Simulation summary

According to harmonic transition-state theory on optB88-vdW//rev-vdW-DF2, the reaction IrCp(CO)2* + O* → IrCp(CO)* + CO2* on Ir(211) precovered with 7.7 O per nm² (1.82 nm² cell) (remark: the same calculation in rev-vdW-DF2 missed its lab check on clean surfaces' barriers; an adsorbed state may be short-lived; the barrier may be too low, as DFT didn't follow the whole path; DFT didn't follow the whole path; may be too fast, as any rise to the separated fragments isn't counted) has a log10 of the forward rate constant in s⁻¹ at 200 °C, per site at unit coverages of -6.5, a log10 of the forward rate constant in s⁻¹ at 300 °C, per site at unit coverages of -3.1 and a log10 of the forward rate constant in s⁻¹ at 400 °C, per site at unit coverages of -0.8.